First-principles data

At the DFT-LDA level, Au1 Y3 Zn2 (space group P-3m1, No. 164) shows a DOS near E_F (about ±0.2 eV) of 0.833 states/eV per atom. According to DFT-LDA, Pt1 S2 Se2 Ti1 (space group P-3m1, No. 164) (at 6 GPa) has a DOS near E_F (about ±0.2 eV) of 0.257 states/eV per atom.